| crystal | case | functional | remark | S(attacked)–S(leaving) distance [Å] | r(S_attacked–N_molecule) [Å] | N–H distance (N from the molecule, H the transferred atom) [Å] | S···H distance (leaving atom to transferred atom) [Å] |
|---|---|---|---|---|---|---|---|
| GeS₂ with an amorphous structure | reaction S-S + NH3 → S-NH2 + H-S of one molecule with one S-S bond, at one 2.06 Å bond picked as typical, with the attacked S bonded to 2 S, and the leaving S to 1 S and 1 Ge at an angle of 96° to the bond, with the molecule beside it, before it reacts | r²SCAN+rVV10 | a learned potential made the glass | 2.04 | 3.74 | 1.02 | 5.04 |